{"formula": "cubic ZnRh₂Mg", "sg": "Fm3̄m", "case": "with the lattice vectors of MgRh₂Si", "xc": "HSEsol", "density of states within about 0.2 eV of the Fermi level [states/eV per atom]": 0.375, "mean Fermi velocity [10⁵ m/s]": 9.119}
{"formula": "Cs2PbClI4Br", "sg": "I4mm", "xc": "DFT-r2SCAN", "remark": "doubtful: the cell and its end members may not have kept one structure", "energy of mixing from Cs2PbClBr5 and Cs2PbClI5 in the I4mm structure [meV/atom]": 3.248}